Computed values

PBE+U run on Fe3HoB4O12 [R32] finished: atomic volume = 10.2 A^3/atom